Calculated properties

W2Ru3Cu3 in Amm2
functional: HSE06
DOS near EF (about ±0.2 eV): 0.455 states/eV per atom

Cu2ZnSnSe3Te in Cm, +2.4% biaxial strain in the (001) plane, other dimensions held
functional: r2SCAN+SOC
DOS near EF (about ±0.2 eV): 0.054 states/eV per atom

1T-PdSe2, at 10 GPa
functional: rev-vdW-DF2
DOS near EF (about ±0.2 eV): 0.428 states/eV per atom
avg. Fermi velocity vF: 5.930 10⁵ m/s

Sc2MgC2 in P-3m1, #164
functional: revTPSS
DOS near EF (about ±0.2 eV): 0.056 states/eV per atom

Pd5TlAs in P4/mmm, #123, on the lattice of CdPd5As
functional: SCAN
DOS near EF (about ±0.2 eV): 0.141 states/eV per atom

chalcopyrite TlCuTe2, -1% biaxial strain in the (001) plane
functional: r2SCAN
DOS near EF (about ±0.2 eV): 0.073 states/eV per atom
E_strain: 1.029 meV atom⁻¹
average in-plane normal stress (+ tensile, − compressive): -0.537 GPa

ZnCu2Mg in Cmmm, #65, on the lattice of MgPd2Zn
functional: PBEsol
DOS near EF (about ±0.2 eV): 0.294 states/eV per atom
avg. Fermi velocity vF: 10.77 10⁵ m/s
directionally averaged bare plasma frequency: 8.616 eV
direction-averaged ρλ: 8.124 10⁻¹⁶ Ω m²

Ni2PdHfGe2 in P4mm, #99, +2% biaxial strain in the (001) plane
functional: HISS+SOC
DOS near EF (about ±0.2 eV): 0.570 states/eV per atom

V4MoHf in F-43m, #216
functional: TM
DOS near EF (about ±0.2 eV): 1.637 states/eV per atom

Nb2N in P63/mmc, #194, on the lattice of Mo2N
functional: LDA
DOS near EF (about ±0.2 eV): 0.456 states/eV per atom

AlAg2 in P21/m, #11
functional: LDA
DOS near EF (about ±0.2 eV): 0.246 states/eV per atom

AuMnTiHf in P4mm, #99
functional: AM05
DOS near EF (about ±0.2 eV): 0.812 states/eV per atom
avg. Fermi velocity vF: 3.361 10⁵ m/s

Al3PdTaTi in Amm2, #38
functional: PBEsol
DOS near EF (about ±0.2 eV): 0.461 states/eV per atom
isotropic shear modulus μ (Hill approximation): 65.42 GPa
polycrystalline Young's modulus (Hill): 171.2 GPa
directionally averaged bare plasma frequency: 3.443 eV
direction-averaged ρλ: 17.35 10⁻¹⁶ Ω m²
Voigt-Reuss-Hill Poisson ratio ν_VRH: 0.309

V2Nb2C3 in R3m, #160
functional: PBEsol
DOS near EF (about ±0.2 eV): 0.589 states/eV per atom

LuPdCuSn in F-43m, on the lattice of ScPdCuSn
functional: TM
DOS near EF (about ±0.2 eV): 0.311 states/eV per atom
avg. Fermi velocity vF: 6.209 10⁵ m/s

TaMo2CN2 in Cm
functional: r2SCAN
DOS near EF (about ±0.2 eV): 0.289 states/eV per atom
directionally averaged bare plasma frequency: 3.870 eV
direction-averaged ρλ: 15.78 10⁻¹⁶ Ω m²

TaMoS3Te in P3m1, +2% biaxial strain in the (0001) plane, other dimensions held
functional: HSE06+D3(BJ)
DOS near EF (about ±0.2 eV): 0.163 states/eV per atom
spin polarization near the Fermi level: -55.64 %
maximum local spin moment: 0.376 Bohr magnetons
E_strain: 11.35 meV atom⁻¹
average in-plane normal stress (+ tensile, − compressive): 4.527 GPa

FeMnTe2 in P-4m2, #115
functional: vdW-DF-cx
DOS near EF (about ±0.2 eV): 0.528 states/eV per atom
avg. Fermi velocity vF: 3.695 10⁵ m/s
spin polarization near the Fermi level: 26.97 %
maximum local spin moment: 2.161 Bohr magnetons

LaCaBa2Sb2 in P-4m2, #115
functional: HSE06
remark: doubtful: the average over energy may be far from the value at the Fermi level itself, and can even change the other way
DOS near EF (about ±0.2 eV): 1.233 states/eV per atom

InNiSc2 in P4/mmm, #123
functional: r2SCAN
DOS near EF (about ±0.2 eV): 0.533 states/eV per atom
avg. Fermi velocity vF: 5.156 10⁵ m/s

rock-salt TiN in Fm-3m, #225
functional: r2SCAN
DOS near EF (about ±0.2 eV): 0.408 states/eV per atom
avg. Fermi velocity vF: 7.259 10⁵ m/s

In3V4 in P6/mmm, #191, on the lattice of Ti4In3
functional: AM05+SOC
DOS near EF (about ±0.2 eV): 1.175 states/eV per atom
magnitude of the largest atomic orbital magnetic moment: 0.036 Bohr magnetons

In2AuCu5 in I4/mmm, #139
functional: HSE06
DOS near EF (about ±0.2 eV): 0.245 states/eV per atom

CoAuTe2 in P63/mmc, #194
functional: PBEsol
remark: doubtful
DOS near EF (about ±0.2 eV): 0.547 states/eV per atom